| Compound | Space group | System | Functional | Remark | Result |
|---|---|---|---|---|---|
| In2MgO6Si | R-3, #148 | - | DFT-LDA | - | bulk modulus B0 165 GPa |
| Nb3Rh | Pm-3n | +2% biaxial strain in the (111) plane | HSE06 hybrid DFT | - | lowest optical phonon frequency at Γ (imaginary shown as negative) 104.7 1/cm |
| CaGe2Ru2 | I4/mmm, #139 | - | HISS | - | calculated band gap Eg 0.00 eV |
| GeHfNi6 | P-6m2, #187 | - | MACE-MPA-0 (machine-learned potential) | without LO-TO splitting | top zone-centre optical mode 240 1/cm |
| AlBN2 | P-4m2, #115 | - | DFT-LDA | - | volume per atom 7.9 Å³/atom |
| MgTi2Cu3 | P4/mmm | on the lattice of MgTi2Pd3 | PBEsol+DMFT | - | calculated band gap Eg 0.00 eV |
| BaBi2CaZn | Cmc2_1, #36 | - | DFT (PBEsol) | - | calculated band gap Eg 0.00 eV |
| MoSi2-type AlAu2 | - | - | optB88-vdW | - | lowest optical phonon frequency at Γ (imaginary shown as negative) 77.87 1/cm |
| NiAs-type BaO | P63/mmc | -1% biaxial strain in the (11-20) plane | r2SCAN meta-GGA | - | lowest optical phonon frequency at Γ (imaginary shown as negative) 81.49 1/cm |
| Al2RhRu | Fm-3m, #225 | - | HSE06 hybrid DFT | - | density of states N(E) averaged over approximately EF ± 0.2 eV 0.198 states/eV per atom; ⟨vF⟩ 11.46 10⁵ m/s |
| Na2NbO4Tl | I-42m, #121 | - | MACE-MPA-0 (machine-learned potential) | doubtful: it relaxed to a cell whose proportions differ from the given one's by over 8%; without LO-TO splitting | top zone-centre optical mode 748 1/cm |
| 4H hexagonal metallic silver | - | -2.4% uniaxial strain along [11-20] | r2SCAN meta-GGA | - | average transverse strain 0.837 % |